First-principles data

bare W(110), reaction HfCp(NMe2)3 → C11H22HfN3* + H* (by C-H scission; HfCp(NMe2)3 = (cyclopentadienyl)tris(dimethylamido)hafnium) at a full inhibitor layer of 1,2,4-triazole (bound by triazole → C2H3N3*; 2.7 per nm²), less one molecule per cell,, 1.48 nm² cell | r2SCAN+rVV10 | Bader charge of the reacting W atom at the transition state 0.41 e | Bader charge of the reacting C atom at the transition state -0.56 e | Bader charge of the reacting H atom at the transition state -0.17 e